Simulation summary

We ran r²SCAN+rVV10 on tetragonal La$_{2}$NiSb$_{4}$ [P$\bar{4}$m2] and found that its reflectance dip wavelength is 460 nm and its reflectance at the dip is 36 %.

When cubic MgO$_{12}$Rb$_{4}$U$_{3}$ [Im$\bar{3}$m] is calculated with r2SCAN, the mean Bader charge on rubidium atoms is 0.85 e, the mean Bader charge on magnesium atoms is 1.78 e, the mean Bader charge on uranium atoms is 2.97 e and the mean Bader charge on oxygen atoms is -1.17 e.

When orthorhombic Au$_{3}$Ca$_{3}$Mg [Cmcm] is calculated with r2SCAN, the mean atoms-in-molecules (AIM) basin volume for Ca is 15.1 Å³, the mean atoms-in-molecules (AIM) basin volume for Mg is 11.2 Å³ and the mean atoms-in-molecules (AIM) basin volume for Au is 38.9 Å³.

When hexagonal CeCrGe$_{3}$ [P6$_{3}$/mmc] is calculated with r2SCAN, the N_5d(E$_{F}$) of Ce in states/(eV·Ce atom) is 0.19, the N_4f(E$_{F}$) of Ce in states/(eV·Ce atom) is 0.58, the N_3d(E$_{F}$) of Cr in states/(eV·Cr atom) is 0.42, the N_4s(E$_{F}$) of Ge in states/(eV·Ge atom) is 0.023 and the N_4p(E$_{F}$) of Ge in states/(eV·Ge atom) is 0.13.